With HSE06 on r2SCAN geometries, we obtain for an In atom (bonded to 5 O at 2.07 to 2.26 Å) (the higher in coupling of 2 such) in In-Ga-O in the amorphous phase (In:Ga at. ratio 3:1) (quenched, defect-free, sample ID 8) (remark: such values missed their lab check, which had only other elements; a learned potential made the glass) a quadrupole coupling C_Q of ¹¹⁵In of 209 MHz. With rev-vdW-DF2, we obtain for the reaction NiCp(NO)(g) + Al(CH3)3(g) → NiAl(s) + CpH(g) + CO(g) + 1/2 N2(g) + 2 CH4(g) (remark: this method missed its lab check, putting depositions too far uphill) an electronic reaction energy of -2.92 eV, a reaction free energy with each gas at 1 bar (200 °C) of -4.36 eV, a reaction free energy with each gas at 1 bar (300 °C) of -4.64 eV and a reaction free energy with each gas at 1 bar (400 °C) of -4.92 eV. With r2SCAN+rVV10, we obtain for a free-standing (100) film of 8 cation layers cut from rock salt (Fm-3m) GaN (2×2 cell, with 3 H2O taken up on each face per 36 Å² cell) (remark: not checked against measurements; it may have no barrier to the lower form; only metastable) a surface stress along the cell's 5.96 Å edge (positive if tensile) of 1.15 N/m, a surface stress perpendicular to the cell's 5.96 Å edge (positive if tensile) of 0.59 N/m and a magnitude of the shear surface stress along the cell's 5.96 Å edge of 0.02 N/m. Calculations on the cleavage of the Ga–As bond by HF in water for the Ga(OH)2(H2O)-AsH2 cluster model of GaAs (4 extra explicit H2O, [etchant] = 1 M, direct, adduct-free alternative to the lowest pathway found) with ωB97M-V/C-PCM//B3LYP-D4 (remark: this method missed its lab check; the metal has fewer neighbors than in many solids, so may react far more easily than its film; the metal may hold too few waters; ωB97M-V's barriers on metals are below measured ones) yield a Gibbs energy barrier at 25 °C (largest rise from the reactants or any minimum reached first) of 105.1 kJ/mol. Calculations on an In atom (bonded to 6 O; to 5 O without the defect; 3.94 Å from the defect) at an O vacancy (charge +2; the missing O was bonded to 4 Zn; nearest metals Zn at 1.9 Å, Zn at 2.2 Å, Zn at 2.4 Å, Zn at 2.7 Å and Zn at 2.9 Å) in amorphous phase of In-Ga-Zn-O with 1:1:2 cation stoichiometry with r2SCAN (remark: not checked against measurements; a learned potential made the glass; without the cell's charged background, about 0.2 eV higher per unit of positive charge; with the core hole its sign may differ) yield an initial-state In 1s binding-energy shift (relative to its element's mean in the defect-free film) of 0.00 eV and an initial-state In 1s binding-energy shift (relative to the same atom without the defect) of -0.30 eV. Calculations on Br bound to the W vacancy in WN (tungsten mononitride) in Pm-3m (Br adjacent to 3 W and 7 N, with off-site displacement of host N) with r2SCAN (remark: not checked against measurements; the lowest interstitial has a host atom off its site, which may take a high barrier to reach; in the undisturbed crystal it would dissolve less, bind to vacancies much more strongly and perhaps move faster; the small cell strains the interstitial, raising its energy) yield a binding energy of interstitial Br to the vacancy (positive if they attract, without zero-point energy) of 4.66 eV and a binding energy of interstitial Br to the vacancy (positive if they attract, with zero-point energy) of 4.66 eV. Calculations on Ti5Si3 (pentatitanium trisilicide) in P63/mcm (Mn5Si3 structure, sheared on the (01-10) plane in the [0001] direction, all other stresses zero) with r2SCAN yield a true shear stress (at 1.4% shear strain) of 1.43 GPa, a true shear stress (at 3.5% shear strain) of 3.56 GPa, a true shear stress (at 7% shear strain) of 6.97 GPa, a true shear stress (at 10.5% shear strain) of 10.2 GPa, a true shear stress (at 14% shear strain) of 13.1 GPa and a true shear stress (at 17.5% shear strain) of 15.7 GPa. With transition-state theory on HSE06-D3(BJ)//r2SCAN+rVV10, we obtain for the reaction O-H* + BMe3 → O-BMe2* + CH4 (first ligand exchange) on hydroxylated α-phase Al2O3(0001) at 15.3 bridging OH per nm² (1.37 nm² supercell) (remark: r2SCAN+rVV10 missed its lab check on barriers) a log10 of the rate constant of crossing the barrier in s⁻¹ (from the adsorbed state, 300 °C) of -1.0 and a log10 of the rate constant of crossing the barrier in s⁻¹ (from the adsorbed state, 400 °C) of 0.7. Calculations on a Zn atom (bonded to 4 O; 3.53 Å from the defect) at an O vacancy holding one H (charge -1; as H on metal; the missing O was bonded to 3 In and 1 Zn; nearest metals In at 1.9 Å, In at 2.1 Å, In at 2.6 Å, Zn at 2.7 Å and In at 2.9 Å) in In-Zn-O in the amorphous phase (In:Zn at. ratio 2:1) with r2SCAN (remark: such values missed their lab check; a learned potential made the glass; it may ionize in a larger cell; metals trap two of the electrons, and in HSE06 such forms are almost never as stable as charge +1) yield a quadrupole coupling C_Q of ⁶⁷Zn of 43.0 MHz and a field-gradient asymmetry η of 0.07. With r2SCAN, we obtain for an In atom (bonded to 6 O; 3.44 Å from the defect) at an O vacancy with one H 3.0 Å away (charge +1; as H on metal; the missing O was bonded to 2 In and 2 Ga; the metals nearest to the vacant site are In at 2.2 Å, Ga at 2.4 Å, Ga at 2.4 Å, In at 2.8 Å and Ga at 3.4 Å) in amorphous In-Ga oxide (In:Ga = 1:1) (remark: such values missed their lab check, which had only other elements; a learned potential made the glass) a quadrupole coupling C_Q of ¹¹⁵In of 182 MHz and a field-gradient asymmetry η of 0.61. With RPBE, we obtain for VAl3 (vanadium trialuminide) in I4/mmm (D0₂₂, (001)[010] shear, other stress components relaxed) (remark: not checked against measurements; in r2SCAN an instability sets in before the peak) an engineering shear strain at the peak stress of 26.4 %. Calculations on NH3 adsorbed on Ir(111) with a precoverage of 2.9 PF3 nm⁻² (surface cell area 1.03 nm²) with rev-vdW-DF2 yield a shortest bond from adsorbate N to surface Ir of 2.15 Å and a longest N-H bond length within the adsorbate of 1.03 Å.